Q: What does PET-OMat-S+D3(BJ) (machine-learned potential) give for Rb2PdH6 in Fm-3m?
A: The lowest zone-center optical phonon frequency (negative if imaginary) is 77.51 cm⁻¹.

Q: What does TM give for Sc5HfN6 in C2/m?
A: The DOS within ~0.4 eV of EF is 0.124 states/eV per atom.